[GGA-PBEsol] marrite (AgPbAsS3), (001) surface plane, 10.9 Å film: electron affinity (EA) = 3.89 eV
[r²SCAN+rVV10] Na2ZnPH (space group No. 11), (100) surface plane, 12.0 Å film: electron affinity (EA) = 0.96 eV
[rev-vdW-DF2] InGa2Te2Se (space group No. 8), isolated sheet, 2 layers: electron affinity (EA) = 4.19 eV
[HSE] Al3PAs2 (space group No. 186), (10-10) surface plane, 6.9 Å film: electron affinity (EA) = 3.64 eV
[r²SCAN] RhSnTe (space group No. 14), (100) surface plane, 11.8 Å film: electron affinity (EA) = 4.86 eV
[HSEsol] Cs4TeHI (space group I4mm), (100) surface, 11.3 Å film: electron affinity (EA) = 0.99 eV
[HSEsol] Pb2Sn4S3Se3 (space group P2/m), (110) surface, 7.2 Å film: electron affinity (EA) = 4.34 eV
[HSE] ZnSnAsSb (space group No. 9), (010) surface plane, 4.3 Å film: electron affinity (EA) = 4.08 eV